Computed values

- gas-phase reaction SnCl3(NHMe) → SnHCl3 + HN=CH2: r2SCAN-D4//PBE0-D3(BJ) (remark: not checked against measurements) enthalpy change of the reaction at 298 K 117.6 kJ/mol